Simulation summary

compound, space group, method, result
monoclinic CuInZrSe3, P21/m, DFT-HSE06, calculated least direct gap 1.06 eV; calculated band gap with spin-orbit coupling 0.76 eV
tetragonal Mn8N, I4/mmm, DFT-r2SCAN, permittivity at 633 nm (ε1) 2.9; permittivity at 633 nm (ε2) 12
Ru3PtAl4, Pmmm, DFT-r2SCAN, unscreened plasma energy of free electrons 5.53 eV; least unscreened plasma energy over polarisations 5.18 eV; lowest plasmon 23.63 eV; sunlight absorbed by an opaque piece 43 %; daylight through a 10 nm film 38 %; width of hyperbolic range 0.00 eV
tetragonal C24H20AsI, I-4, r2SCAN+rVV10, mean Bader basin volume (C) 11.5 Å³; mean Bader basin volume (H) 6.3 Å³; mean Bader basin volume (As) 12.9 Å³; mean Bader basin volume (I) 62.9 Å³
hexagonal FeCoPt, P63/mmc, DFT-r2SCAN, colour CIELAB (L*) 84; colour CIELAB (a*) -2; colour CIELAB (b*) 1; colour CIELAB (C*) 2
orthorhombic TaNiRuRh, Pmmm, DFT-r2SCAN, density 13.4 g/cm³
rhombohedral Sr6YGa(BO3)6, R-3, GW (G₀W₀@r2SCAN), calculated band gap 7.65 eV
orthorhombic YMgNi2In4, Amm2, DFT-r2SCAN, states at the Fermi level 0.41 per eV per atom